GaP grown in a hydrogen ambient (10^−1 bar, 720 °C, anion share 0.9) with Mg at a doping level of 10^16.9 cm⁻³ and given a post-growth anneal at 550 °C by VASP (PBEsol) => log₁₀ of the valence-band hole concentration in cm⁻³ 16.88, acceptor ionization energy 0.0392 eV, dopant supersaturation -0.307 eV